DFT results

* SrAg2Te2 (space group P-3m1), on the lattice of CaAg2Te2: HSE06 calculated minimum direct band gap 1.860 eV
* Cd₅ZnSSe₅ (space group R3), (0001) biaxial strain, ε = +1%: HSE12s calculated minimum direct band gap 1.840 eV, total energy per atom referenced to zero strain 1.592 meV per atom, mean biaxial stress (tension positive) 0.929 GPa
* AlInGa₂P₃As (space group Cm): HSE06 calculated minimum direct band gap 2.069 eV
* SrAl₂Te₂Se₂ (space group Pnc2): HSE06 calculated minimum direct band gap 3.089 eV